Calculated properties

With RPBE ΔSCF on r2SCAN+rVV10 geometries, we obtain for a Sb atom (bonded to 3 N, and to 2 Cu of the surface) of intact adsorbed Sb(NMe2)3 on clean Cu(111) (coverage 1.14 × 10¹⁴ cm⁻²) (remark: not checked against measurements) a core-level Sb 3d5/2 binding-energy shift (relative to Sb bonded to 3 N in gaseous Sb(NMe2)3, after adding the adsorbate-free surface's work function) of -2.02 eV.